When the reaction SiH2Cl2(g) → SiHCl2* + H* (dissociative adsorption) at the two atoms of one dimer (bare Si and bare Si) on clean Si(001)-2×1, strained by −1.5% in its plane (2.29 nm² cell) is calculated with transition-state theory on rev-vdW-DF2//r2SCAN+rVV10 (remark: r2SCAN+rVV10 missed its lab check on barriers), the log10 of the rate constant of crossing the barrier in s⁻¹ (from the adsorbed state, 800 °C) is 10.3 and the log10 of the rate constant of crossing the barrier in s⁻¹ (from the adsorbed state, 1000 °C) is 10.5.
We ran PBEsol (partly with r2SCAN force constants) + T-matrix and Boltzmann transport on the aluminum monovacancy (V_Al) in alpha-Al2O3 (charge -3, no free-carrier scattering, 1e20 defects/cm³, averaged over directions) (remark: the same calculation in r2SCAN missed its lab check on dopants that give free carriers; the defect's scattering is probably a little low; the change in the bonds probably reaches beyond the atoms calculated; a lower structure may have been missed; this charge state may not be the stable one) and found that its lattice thermal conductivity at 200 K is 46.1 W/(m K), its lattice thermal conductivity at 400 K is 20.5 W/(m K) and its lattice thermal conductivity at 600 K is 13.9 W/(m K).
When a freestanding (100)-oriented monoclinic ZrO2 (P21/c) thin film with a thickness of 6 cation layers (at -3% biaxial strain, bare) is calculated with one-shot HSE06 on r2SCAN+rVV10 orbitals and geometries (remark: this method missed its lab check; the k-mesh can miss a band edge), the ionisation energy (from the bulk band edge, mean of both faces) is 8.43 eV.
When the reaction Si-O + HCl → Si-Cl + H-O of one molecule with one Si-O bond in amorphous Si36O75H6 cell representing SiO2 with one OH per six silicon atoms (at one 1.64 Å bond picked for a low transition state, with the attacked Si bonded to 4 O, and the leaving O to 2 Si at an angle of 125° to the bond) is calculated with r2SCAN+rVV10 (remark: the glass is a bond-switching model; the highest of 2 saddles; rough, as the saddle's unstable mode wasn't resolved; a higher saddle may lie on the way), the zero-point correction to the transition-state energy (relative to the free gas and the empty glass) is 0.09 eV.
When Si–H bond scission (SiH* → H* + Si*) on Si-terminated C54-TiSi2(111) is calculated with r2SCAN+rVV10//rev-vdW-DF2 (remark: not checked against measurements; the surface itself rearranges), the reaction energy (each species adsorbed separately) is -0.13 eV.
When MoCl5 adsorbed on a full inhibitor layer of 1,2,4-triazole (bound by triazole + OH* → C2H2N3* + H2O; 3.4 per nm²) on amorphous SiO2 with 4.1×10¹⁴ OH/cm² (1.45 nm² cell) is calculated with r2SCAN+rVV10 (remark: one patch of a glass that a learned potential made; the slab has a lower form), the shortest distance from the molecule's Mo to an inhibitor's N is 2.27 Å, the height of the precursor's Mo above the undisturbed layer's top heavy atom is 0.7 Å and the net Bader charge of the adsorbed molecule is -0.13 e.
We ran PBEsol on rescaled r2SCAN geometries on a free-standing 0.9 nm thick (0001) film of Pd2Si (P-62m) (5 atomic layers, both faces Pd/Si-terminated and cut 1.75 Å above the next Pd/Si layer, 300 K, current along [11-20]) (remark: not checked against measurements) and found that its ballistic conductance per width (Fermi level shifted by -0.2 eV) is 4.49 G₀/nm, its ballistic conductance per width (Fermi level shifted by -0.1 eV) is 3.37 G₀/nm, its ballistic conductance per width (Fermi level shifted by +0.1 eV) is 4.26 G₀/nm and its ballistic conductance per width (Fermi level shifted by +0.2 eV) is 4.48 G₀/nm.
When an O atom (bonded to 3 Ga at 1.86 to 1.88 Å) in Ga-Zn-O in the amorphous phase (Ga:Zn at. ratio 5:1) (defect-free, quenched sample 1) is calculated with DFT (r2SCAN) (remark: such values missed their lab check; a learned potential made the glass), the quadrupole coupling C_Q of ¹⁷O is 5.49 MHz and the field-gradient asymmetry η is 0.55.
When a single H adatom on bare rutile TiO2(110) is calculated with transition-state theory on r2SCAN+rVV10 (remark: this method missed its lab check on barriers; may depend on the cell and k-mesh; depends on the slab's thickness; the prefactor is assumed, and may be tenfold off), the rate per path of hopping in the easiest direction (25 °C) is 7e-08 s⁻¹, the rate per path of hopping in the easiest direction (100 °C) is 0.00090 s⁻¹, the rate per path of hopping in the easiest direction (250 °C) is 47 s⁻¹ and the rate per path of hopping in the easiest direction (400 °C) is 21000 s⁻¹.
When substitutional F (F_Mo) in the off-centre configuration in Mo (No. 229) is calculated with DFT-PBEsol (remark: not checked against measurements), the formation energy relative to that of F's most stable site is 0.00 eV.
When O adsorbed on clean RuAl(110), coverage 12.0 nm⁻² (1.00 nm² cell) is calculated with r2SCAN+rVV10 (remark: a rebuilt layer, which a real surface needn't reach; r2SCAN+rVV10's magnetism here may be an artefact; this coverage is unstable against its neighbours, or a lower structure was missed), the mean Bader charge before the modification (surface Ru bonded to 1 O of the added atoms) is -1.88 e, the mean Bader charge after the modification (surface Ru bonded to 1 O of the added atoms) is -0.58 e, the mean length of the intact back bonds to Al before the modification (surface Ru bonded to 1 O of the added atoms) is 2.574 Å and the mean length of the intact back bonds to Al after the modification (surface Ru bonded to 1 O of the added atoms) is 2.706 Å.
When the reaction cyclo[CCH(O)CH2CH2CCHCH2CH2]* → cyclo[CCH(O)CH2CH2CCHCH2CH]* + H* on Ru(0001) is calculated with harmonic transition-state theory on r2SCAN+rVV10//rev-vdW-DF2 (remark: the same calculation in rev-vdW-DF2 missed its lab check on barriers), the log10 of the forward rate constant in s⁻¹ (200 °C) is 10.4, the log10 of the forward rate constant in s⁻¹ (300 °C) is 10.9, the log10 of the forward rate constant in s⁻¹ (400 °C) is 11.3 and the log10 of the backward rate constant in s⁻¹ (300 °C, per site at unit coverages) is 7.2.